First-principles data

HCrO<sub>2</sub> (space group Pm, monoclinic) by PBE+U -> maximum site-projected spin moment 2.877 μB
4H-germanium, neutral lattice vacancy (site 2 of 2), 72-atom cell, chemical potentials of the pure elements by GFN1-xTB (tight binding) -> E<sub>f</sub> 0.45 eV
ordered GaSe<sub>0.25</sub>S<sub>0.75</sub> (space group P3m1, trigonal), neutral vacancy on the gallium sublattice (site 3 of 4), 32 atoms/cell by PBE+D3(BJ) (remark: doubtful: the moment doesn't fit the electron count, so bands are partly filled on this k-mesh) -> net spin magnetisation per cell 0.562 μB, maximum site-projected spin moment 0.051 μB
Al<sub>3</sub>BP<sub>4</sub> (space group P-43m, cubic) by PBE -> density 2.440 g/cc, mean nearest-neighbour distance 2.178 Å, cell length a 5.275 Å, average distance from B to its 4 nearest neighbors 2.064 Å, average distance from Al to its 4 nearest neighbors 2.367 Å
Zr<sub>2</sub>Ba<sub>3</sub>O<sub>7</sub> (space group I4/mmm, tetragonal) by PBEsol -> cell length a 4.183 Å, unit-cell edge length c 21.72 Å
HfSSe (space group C2/m, monoclinic), free-standing 2D crystal, 3-layer slab by PBE+D3(BJ) -> electron affinity χ 5.19 eV
Al3P2As (space group Imm2) by PBE -> calculated band gap 1.46 eV
Ga<sub>2</sub>InAs<sub>3</sub> (space group I-4m2, tetragonal), (100) facet, slab thickness = 8.3 Å by rVV10 -> surface formation energy 0.66 J/m2